titanium-doped GaAs (F-43m) with a dopant concentration of 6.9×10²⁰ atoms/cm³ (3.12% of the gallium replaced), neutral dopants in a periodic supercell, lattice constants fixed at the undoped r2SCAN values, -42m site symmetry, without SOC by r2SCAN (remark: not checked against measurements; another form is close in energy, and other methods may prefer it) → CBM-referenced L-valley energy of the dopant-free host 0.409 eV, change in L-valley energy upon doping, measured from the conduction band edge -0.024 eV
F-43m phase of GaP with C-for-Ga substitution at 6.25% of the Ga positions (doping level 1.5×10²¹ cm⁻³), periodically repeated neutral dopants, lattice constants fixed at the undoped r2SCAN values, no SOC by TASK on r²SCAN geometries (remark: not checked against measurements) → CBM-referenced L-valley energy of the dopant-free host 0.239 eV, energy separation of the Γ valley from the lowest conduction band minimum in the undoped crystal 0.808 eV, conduction valley shift (E_Γ − E_c)_doped − (E_Γ − E_c)_undoped 0.246 eV
sulfur-doped GaP (F-43m) with a dopant concentration of 3.9×10²⁰ atoms/cm³ (1.56% of the phosphorus replaced), periodically repeated neutral dopants, lattice constants fixed at the undoped r2SCAN values, no SOC by r2SCAN (remark: not checked against measurements) → CBM-referenced L-valley energy of the dopant-free host 0.184 eV, change in L-valley energy upon doping, measured from the conduction band edge 0.017 eV, energy separation of the Γ valley from the lowest conduction band minimum in the undoped crystal 0.486 eV, conduction valley shift (E_Γ − E_c)_doped − (E_Γ − E_c)_undoped -0.068 eV
germanium-doped AlSb (F-43m) with a dopant concentration of 5.4×10²⁰ atoms/cm³ (3.12% of the aluminum replaced), neutral dopants in a periodic supercell, lattice constants fixed at the undoped r2SCAN+rVV10 values, without SOC by TASK on r²SCAN geometries (remark: not checked against measurements) → CBM-referenced L-valley energy of the dopant-free host 0.373 eV, energy separation of the Γ valley from the lowest conduction band minimum in the undoped crystal 0.956 eV, conduction valley shift (E_Γ − E_c)_doped − (E_Γ − E_c)_undoped -0.101 eV
tin-doped GaP (F-43m) with a dopant concentration of 3.9×10²⁰ atoms/cm³ (1.56% of the gallium replaced), periodically repeated neutral dopants, lattice constants fixed at the undoped r2SCAN values, no SOC by LAK on r²SCAN geometries (remark: not checked against measurements) → CBM-referenced L-valley energy of the dopant-free host 0.229 eV, change in L-valley energy upon doping, measured from the conduction band edge 0.001 eV, energy separation of the Γ valley from the lowest conduction band minimum in the undoped crystal 0.660 eV, conduction valley shift (E_Γ − E_c)_doped − (E_Γ − E_c)_undoped 0.060 eV
ZnTe (F-43m) with Al on 1.56% of the Zn sites (2.8×10²⁰ cm⁻³), periodic array of neutral dopants, at the undoped r2SCAN+rVV10 lattice, no spin-orbit coupling by TASK on r²SCAN geometries (remark: not checked against measurements) → CBM-referenced L-valley energy of the dopant-free host 0.262 eV, change in L-valley energy upon doping, measured from the conduction band edge -0.014 eV
F-43m phase of AlSb with Sn-for-Al substitution at 6.25% of the Al positions (doping level 1.1×10²¹ cm⁻³), neutral dopants in a periodic supercell, lattice constants fixed at the undoped r2SCAN+rVV10 values, without SOC by LAK on r²SCAN geometries (remark: not checked against measurements; its carriers are neither clearly free nor bound) → CBM-referenced L-valley energy of the dopant-free host 0.216 eV, energy separation of the Γ valley from the lowest conduction band minimum in the undoped crystal 0.706 eV
cadmium-doped AlSb (F-43m) with a dopant concentration of 5.4×10²⁰ atoms/cm³ (3.12% of the aluminum replaced), neutral dopants in a periodic supercell, lattice constants fixed at the undoped r2SCAN+rVV10 values, without SOC by LAK on r²SCAN geometries (remark: not checked against measurements) → CBM-referenced L-valley energy of the dopant-free host 0.216 eV, change in L-valley energy upon doping, measured from the conduction band edge 0.002 eV, energy separation of the Γ valley from the lowest conduction band minimum in the undoped crystal 0.706 eV, conduction valley shift (E_Γ − E_c)_doped − (E_Γ − E_c)_undoped 0.006 eV
F-43m phase of ZnTe with Na-for-Zn substitution at 6.25% of the Zn positions (doping level 1.1×10²¹ cm⁻³), neutral dopants in a periodic supercell, lattice constants fixed at the undoped r2SCAN+rVV10 values, without SOC by LAK on r²SCAN geometries (remark: not checked against measurements) → CBM-referenced L-valley energy of the dopant-free host 0.256 eV, change in L-valley energy upon doping, measured from the conduction band edge -0.005 eV